Computed values

PBEsol (partly with r2SCAN force constants) + T-matrix and Boltzmann transport gives As on O's site in α-Al2O3 in R-3c (charge +5, As relaxed off the site, like an interstitial beside a vacancy, no free-carrier scattering, 1e20 defects/cm³, averaged over directions) (remark: the same calculation in r2SCAN missed its lab check on dopants that give free carriers; the defect's scattering is probably a little low; rough, as an atom is too loosely held to be harmonic) a relative lowering of the 300 K lattice thermal conductivity of 48 % and a 300 K thermal resistivity rise due to defects of 25 m K/kW. r2SCAN + T-matrix and Boltzmann transport gives Cl_i in Al1 N1 (direction-averaged, q = +1, n_def = 1e20 cm⁻³, carrier-phonon scattering not included) (remark: this method missed its lab check on dopants that give free carriers; the defect's scattering is probably a little low) a relative lowering of the 300 K lattice thermal conductivity of 60 % and a 300 K thermal resistivity rise due to defects of 4.4 m K/kW. HSE06 (partly with r2SCAN force constants) + T-matrix and Boltzmann transport gives H_C in C in Fd-3m (uncharged, unpaired electrons: 1, H shifted off its ideal site, 1E20 defects per cm³) (remark: the same calculation in r2SCAN missed its lab check; leaves out scattering by the defect's spin or reorientation; from a small supercell, whose images affect the defect strongly) a relative lowering of the 300 K lattice thermal conductivity of 71 % and a 300 K thermal resistivity rise due to defects of 0.92 m K/kW. HSE06 (partly with r2SCAN force constants) + T-matrix and Boltzmann transport gives P_O in α-BeO (direction-averaged, q = -1, n_def = 1e20 cm⁻³, carrier-phonon scattering not included) (remark: the same calculation in r2SCAN missed its lab check on dopants that give free carriers; the defect's scattering is probably a little low; the change in the bonds probably reaches beyond the atoms calculated) a relative lowering of the 300 K lattice thermal conductivity of 52 % and a 300 K thermal resistivity rise due to defects of 2.8 m K/kW. PBEsol (partly with r2SCAN force constants) + T-matrix and Boltzmann transport gives Ge on C's site in 3C-SiC in F-43m (neutral, 1e20 defects/cm³) (remark: the same calculation in r2SCAN missed its lab check; may not be converged in the phonon mesh) a relative lowering of the 300 K lattice thermal conductivity of 59 % and a 300 K thermal resistivity rise due to defects of 2.9 m K/kW. r2SCAN + T-matrix and Boltzmann transport predicts that Si_i in As1 In1 (charge state +2, free-carrier scattering neglected, defect concentration 1 × 10²⁰ cm⁻³) (remark: this method missed its lab check on dopants that give free carriers; the defect's scattering is probably a little low; the host's gap nearly or wholly closes in this functional) has a relative lowering of the 300 K lattice thermal conductivity of 36 % and a 300 K thermal resistivity rise due to defects of 23 m K/kW. HSE06 (partly with r2SCAN force constants) + T-matrix and Boltzmann transport gives Zr on Mg's site in MgO in Fm-3m (charge +2, no free-carrier scattering, 1e20 defects/cm³) (remark: the same calculation in r2SCAN missed its lab check on dopants that give free carriers; the defect's scattering is probably a little low) a relative lowering of the 300 K lattice thermal conductivity of 27 % and a 300 K thermal resistivity rise due to defects of 6.7 m K/kW. HSE06 (partly with r2SCAN force constants) + T-matrix and Boltzmann transport gives C_Si in Si (neutral point defects, number density 1·10²⁰ cm⁻³) (remark: the same calculation in r2SCAN missed its lab check) a relative lowering of the 300 K lattice thermal conductivity of 27 % and a 300 K thermal resistivity rise due to defects of 2.2 m K/kW.